HISS run on Si dangling bond (backed by three O) with Al in place of the Si near the interface of SiO2 on Si0.75Ge0.25(110) strained to Si, in the amorphous SiO2, 4.3 Å away from interface 2 (remark: one site in one model; shallow levels aren't counted) finished: stable charge across the gap of Si0.75Ge0.25 = 0.00 e
r2SCAN on HSE06 geometries run on AlN, Y_Al–N_i, charge +2, spin 1/2, about C1 symmetry, nucleus: Al with 5 N at 1.86 to 2.14 Å and 2 Al at 2.61 to 2.62 Å, 1.88 Å from the atom with the most spin (remark: the isotropic part lacks core polarization) finished: isotropic ²⁷Al hyperfine coupling a = 4.11 MHz, axial ²⁷Al hyperfine coupling b (A∥ = a + 2b) = 3.75 MHz
harmonic transition-state theory on optB88-vdW//rev-vdW-DF2 run on the reaction H2* + Cl* → HCl* + H* on Rh(211) precovered with 5.6 Cl per nm², 1.07 nm² cell (remark: the same calculation in rev-vdW-DF2 missed its lab check on clean surfaces' barriers) finished: log10 of the forward rate constant in s⁻¹ (200 °C, per site at unit coverages) = 4.7, log10 of the forward rate constant in s⁻¹ (300 °C, per site at unit coverages) = 6.1, log10 of the forward rate constant in s⁻¹ (400 °C, per site at unit coverages) = 7.1, log10 of the backward rate constant in s⁻¹ (300 °C, per site at unit coverages) = 6.3
transition-state theory on PBEsol with r2SCAN+rVV10's prefactor run on single tantalum adatom on copper (110) subjected to 3% in-plane biaxial compression (remark: not checked against measurements; the adatom is metastable, as it's lower once it enters or rearranges the surface; the adatom is partly embedded, or the surface buckles under it; the prefactor is assumed, and may be tenfold off) finished: rate per path of hopping in the easiest direction (25 °C) = 7.8e+06 s⁻¹, rate per path of hopping in the easiest direction (100 °C) = 1.2e+08 s⁻¹, rate per path of hopping in the easiest direction (250 °C) = 2.5e+09 s⁻¹, rate per path of hopping in the easiest direction (400 °C) = 1.4e+10 s⁻¹
DFT-PBEsol run on a-SiO2 with 4.1 surface OH sites per nm², band of the Si-O stretch of OH bonded to Si (mixed with the motion of the slab's own bonds; the lower in wavenumber of 2 such; 4 modes per cell) at the reacting site before the step O-H* + Hf(NEtMe)4 → O-Hf(NEtMe)3* + HNEtMe, 1.5 nm² supercell (remark: not checked against measurements; one small patch, and a learned potential made the glass) finished: infrared intensity (per cell, field normal to the surface) = 230 km/mol
DFT (r2SCAN) run on amorphous multicomponent oxide with In, Ga and Zn cations in a mole ratio of 5:1:6, O atom (bonded to 1 In and 2 Zn; to 1 In and 3 Zn without the defect; 2.69 Å from the defect) at an O vacancy holding one H (charge +1; as H on metal; the missing O was bonded to 2 In and 1 Ga; nearest metals Ga at 1.8 Å, In at 2.5 Å, In at 2.5 Å, Zn at 3.2 Å and In at 3.6 Å) (remark: not checked against measurements; a learned potential made the glass; without the cell's charged background, about 0.2 eV higher per unit of positive charge; with the core hole its sign may differ) finished: initial-state O 1s binding-energy shift (relative to its element's mean in the defect-free film) = 0.04 eV, initial-state O 1s binding-energy shift (relative to the same atom without the defect) = 0.15 eV
rev-vdW-DF2 run on Zr(CH3C(CH2)CH3)Br3 adsorbed on Al-terminated D023-ZrAl3(110) (remark: this method missed its lab check) finished: formation energy (against Zr(s), HBr(g), CH4(g) and H2(g)) = -3.80 eV
HSE06 on r2SCAN geometries run on amorphous multicomponent oxide with In, Ga and Zn cations in a mole ratio of 1:1:4, O atom (bonded to 1 In and 2 Zn; to 2 In and 2 Zn without the defect; 1.54 Å from the defect) at interstitial H (charge -1; as a hydroxyl; nearest metals Zn at 2.3 Å, Zn at 2.5 Å, Zn at 2.5 Å, Zn at 2.6 Å and Zn at 2.9 Å) (remark: such values missed their lab check; a learned potential made the glass; metals trap two of the electrons, and in HSE06 such forms are almost never as stable as charge +1; includes a lasting rearrangement of the glass) finished: quadrupole coupling C_Q of ¹⁷O = 2.49 MHz
DFT (LDA) run on two-layer SnSSe on SnSe2 heterostructure in the AbC BaC stacking, with S-Sn-Se sequence from the bottom in the top layer, anion positions in capital letters, lowest plane first, strained to remove the lattice mismatch (remark: not checked against measurements) finished: energy relative to AbC AcB stacking = -9.29 meV per unit cell, interlayer spacing between the facing atomic planes = 2.656 Å, electrostatic potential step (vacuum above minus below) = 99.4 mV, interlayer shear mode of rigid layers = 23.4 cm-1, interlayer breathing mode of rigid layers = 31.2 cm-1
binary-encounter-Bethe (BEB) theory on G0W0 levels//ωB97X-D3(BJ) run on gaseous Ge(vinyl), name: vinylgermanium (remark: not checked against measurements) finished: electron energy at the peak of the ionization cross section = 58 eV
DFT (r2SCAN) run on cassiterite (SnO2), N_O–Sb_Sn, charge 0, Cs symmetry, atom: the defect's N, with 1 Sb and 2 Sn as neighbours finished: single-atom (Einstein) wavenumber (stiffest axis, with all other atoms held) = 833 cm-1, single-atom (Einstein) wavenumber (middle axis, with all other atoms held) = 696 cm-1, single-atom (Einstein) wavenumber (softest axis, with all other atoms held) = 280 cm-1
r2SCAN-D4/SMD//B3LYP-D4 run on Si(SiH3)(OH)2-H + H2O2 + HCl reaction in water oxidizing the Si-H bond (silicon cluster model), 3 additional explicit water molecules, 1 M preassociated etchant, stepwise oxidation (remark: this method missed its lab check) finished: Gibbs energy of the reactant complex relative to the separated reactants (25 °C) = 4.4 kJ/mol, Gibbs energy of the first transition state relative to the separated reactants (Si-O forms and 2 H transfers, 25 °C) = 52.6 kJ/mol, Gibbs energy of the intermediate relative to the separated reactants (adduct, 25 °C) = 38.3 kJ/mol, Gibbs energy of the second transition state relative to the separated reactants (H-O forms, Si-H breaks, O-O breaks and 2 H transfers, 25 °C) = 63.2 kJ/mol, Gibbs energy of the product complex relative to the separated reactants (25 °C) = -450.7 kJ/mol
r2SCAN+rVV10//rev-vdW-DF2 run on CH2CHCCH adspecies on the Al termination of NiAl(100) (remark: the same calculation in rev-vdW-DF2 missed its lab check on binding energies) finished: harmonic free energy of adsorption at 10 Pa (200 °C) = -2.62 eV, harmonic free energy of adsorption at 10 Pa (300 °C) = -2.32 eV, harmonic free energy of adsorption at 10 Pa (400 °C) = -2.01 eV
DFT (r2SCAN) run on amorphous gallium-zinc oxide (2:1 Ga:Zn), O atom (bonded to 3 Ga; 3.28 Å from the defect) at interstitial H (charge -1; as a hydroxyl; nearest metals Zn at 2.4 Å, Ga at 2.4 Å, Ga at 2.4 Å, Zn at 2.5 Å and Ga at 2.6 Å) (remark: such values missed their lab check; a learned potential made the glass; metals trap two of the electrons; includes a lasting rearrangement of the glass) finished: quadrupole coupling C_Q of ¹⁷O = 5.52 MHz, field-gradient asymmetry η = 0.43
DFT (r2SCAN) run on Cr at the Σ11 (113)[1-10] symmetric tilt grain boundary in fcc Ir, most stable site, one solute atom per 0.86 nm² finished: shortest Cr-Ir distance from the solute = 2.64 Å, Bader charge of the Cr solute = 1.13 e, Hirshfeld magnetic moment of the Cr solute = 2.19 μB, Voronoi volume of the Cr solute = 13.8 Å³
hybrid DFT (HSE06) run on an As vacancy near the interface of Al2O3 on In0.5Ga0.5As(110), 7.1 Å into the In0.5Ga0.5As from interface 1, the upper (110) face of In0.5Ga0.5As against Al2O3, at a site bonded to 2 Ga + 2 In (remark: one site in one model; shallow levels aren't counted) finished: stable charge across the gap of In0.5Ga0.5As = 1 e
TASK on r2SCAN geometries run on anatase TiO2 (I41/amd) with Cl on 3.12% of the O sites (1.8×10²¹ cm⁻³), periodic array of neutral dopants, at the undoped r2SCAN lattice, site symmetry m, no spin-orbit coupling (remark: the same calculation in HSE06 missed its lab check) finished: optical effective mass of the electrons = 1.35 m_e, unscreened plasma energy = 1.37 eV
r2SCAN with HSE06 band edges run on Zn4SeS3 in P-43m, point defect Ba_Zn, ordered alloy, at the chemical-potential limit that minimizes the defect formation energy, μ_Ba = -4.69 eV and μ_Zn = -1.62 eV referenced to the elements (remark: not converged with the cell's size; not checked against measurements) finished: formation energy with Fermi level at valence band top (charge 0) = 2.42 eV, formation energy with Fermi level at valence band top (charge -1) = 6.42 eV
binary-encounter-Bethe (BEB) theory on G0W0 levels//ωB97X-D3(BJ) run on gaseous V(vinyl)4, name: tetravinylvanadium (remark: not checked against measurements) finished: total electron-impact ionization cross section at 10 eV = 0.222 Å², total electron-impact ionization cross section at 12 eV = 2.09 Å², total electron-impact ionization cross section at 15 eV = 5.21 Å², total electron-impact ionization cross section at 20 eV = 11.0 Å², total electron-impact ionization cross section at 30 eV = 19.0 Å², total electron-impact ionization cross section at 50 eV = 25.2 Å²
RPBE run on sigma-9 (114)[1-10] symmetric tilt grain boundary in bcc W containing S, one impurity atom per 0.85 nm² (remark: the same calculation in r2SCAN missed its lab check) finished: segregation energy from a substitutional site in bulk W (negative if bound) (most stable site) = -3.22 eV
rev-vdW-DF2 run on reaction Ta((CH3)3CN)(N(CH3)2)3(NH3)* → Ta((CH3)3CN)(N(CH3)2)2(NH3)* + N(CH3)2* on N-terminated ε-TaN(10-11) finished: Ta-N distance in the transition state (breaking bond) = 2.82 Å, magnitude of the transition state's imaginary frequency (rigid slab) = 26 cm-1, net Bader charge on the adsorbate in the transition state = -0.15 e, zero-point correction to the forward barrier = -0.02 eV
DD-RSH-CAM run on Al2SbAs in P-4m2, point defect Ca_Al, chemically ordered alloy (remark: not converged with the cell's size; a lower state may be missing; this method missed its lab check on levels) finished: zero phonon line (electron capture at charge 0) = 0.97 eV, relaxation energy (electron capture at charge 0) = 0.24 eV, mean phonon energy (electron capture at charge 0) = 30 meV, classical barrier to nonradiative capture (electron capture at charge 0) = 0.56 eV, emission peak if radiative (electron capture at charge 0) = 0.73 eV, emission width at 300 K (electron capture at charge 0) = 0.28 eV
G0W0@r2SCAN + r2SCAN+rVV10 relaxation energies run on AlSb, point defect I_Sb (remark: spin-orbit coupling matters here, and is left out; not converged with the cell's size; not checked against measurements) finished: transition level above valence band (+2/0) = 1.26 eV
HSE06 on r2SCAN geometries run on SiC in F-43m, N_Si at the C core of the 30° Shockley partial dislocation, Burgers vector 1/6⟨112⟩, line along ⟨110⟩, glide plane (111), core structure: glide set, with its core atoms paired along the line, one defect per 12.3 Å of line (remark: not checked against measurements) finished: most stable charge state (at the core, Fermi level at mid-gap) = 0.00 e, most stable charge state (in the bulk, Fermi level at mid-gap) = 1 e, transition level above the bulk valence band (+1/0, at the core) = 0.84 eV, transition level above the bulk valence band (0/-1, at the core) = 2.06 eV, transition level above the bulk valence band (+1/0, in the bulk) = 1.86 eV, transition level above the bulk valence band (0/-1, in the bulk) = 2.19 eV
rev-vdW-DF2 run on CF2C(O)CC(CF3)O adsorbed on the Al/Cu-terminated (001) surface of η2-CuAl, indexed with b < c < a finished: shortest bond from adsorbate O to surface Al = 1.84 Å, shortest bond from adsorbate C to surface Al = 2.10 Å, shortest bond from adsorbate C to surface Cu = 2.22 Å, longest O-C bond length within the adsorbate = 1.31 Å, longest C-C bond length within the adsorbate = 1.54 Å, longest C-F bond length within the adsorbate = 1.38 Å
r2SCAN ΔSCF on r2SCAN+rVV10 geometries run on bare RuAl(110), C atom (bonded to 3 H and C) of intact adsorbed EtNH2, coverage 1.00 per nm² (remark: its lab check passed, but had no case like this) finished: core-level C 1s binding energy (from the Fermi level, calibrated to one measured line) = 284.91 eV
LAK on r2SCAN geometries run on amorphous multicomponent oxide with In, Ga and Zn cations in a mole ratio of 3:2:1, In atom (bonded to 6 O; 3.84 Å from the defect) at an O vacancy holding one H (charge +1; as H on metal; the missing O was bonded to 1 In and 2 Ga; nearest metals Ga at 1.7 Å, Ga at 2.1 Å, In at 2.5 Å, Ga at 3.0 Å and Zn at 3.6 Å) (remark: such values missed their lab check, which had only other elements; a learned potential made the glass) finished: quadrupole coupling C_Q of ¹¹⁵In = 123 MHz
TASK run on a Si dangling bond (backed by two Si and one O) with As in place of the Si near the interface of HfO2 on Si(001), 0.5 Å into the Si from interface 1, the upper (001) face of Si against HfO2 (remark: one site in one model; a metastable level in HSE06; the same calculation in HSE06 missed its lab check) finished: transition level above valence band of Si (0/-1) = 0.51 eV, transition level above valence band of Si (-1/-2) = 0.70 eV
PBE0-D3(BJ)/SMD//B3LYP-D4 run on the aqueous cleavage of the Si-N bond of Si(CH2SiH3)(OH)2-NHSiH3 (a cluster model of SiCN) by H2F3⁻, 3 further explicit waters, etchant at 1 mol/L, associative path (remark: this method missed its lab check; in ωB97M-V/SMD it lies below a neighboring minimum, so is no barrier from that side) finished: Gibbs energy of the second transition state relative to the separated reactants (Si-N breaks, 25 °C) = 7.8 kJ/mol
harmonic transition-state theory on rev-vdW-DF2 run on F atom transfer from adsorbed AlH2F to the Al-terminated Ni2Al3(10-11) surface, leaving AlH2* (remark: this method missed its lab check on barriers) finished: log10 of the forward rate constant in s⁻¹ (200 °C) = 8.7, log10 of the forward rate constant in s⁻¹ (300 °C) = 9.4, log10 of the forward rate constant in s⁻¹ (400 °C) = 9.9, log10 of the backward rate constant in s⁻¹ (300 °C, per site at unit coverages) = 10.0, log10 of the reaction probability per collision from the gas (300 °C) = 0.0
r2SCAN+rVV10 run on monoclinic (P21/c) ZrO2 with Y on 3.12% of cation sites and Cl on 1.56% of anion sites, zero pressure, one Zr31YO63Cl SQS (remark: not checked against measurements) finished: Hill bulk modulus = 168 GPa, Hill shear modulus = 94 GPa
r2SCAN+rVV10 run on amorphous Si4O5N2, reaction Si-N + H2 → Si-H + H-N of one molecule with one Si-N bond, at one 1.73 Å bond picked as typical, with the attacked Si bonded to 2 O and 2 N, and the leaving N to 3 Si at angles of 131° and 131° to the bond (remark: a learned potential made the glass; the attacked bond doesn't fully break) finished: zero-point correction to the reaction energy (from the free gas and the empty glass) = 0.28 eV